Task: estimate the LDA result for Ba₂IrO₃ in Immm (compare: elements).
Answer: volume in the local-density approximation 16.46 A^3/atom, formation energy in the local density approximation -2.235 eV/atom and maximum atomic moment m_max within the LDA 0.00 Bohr magnetons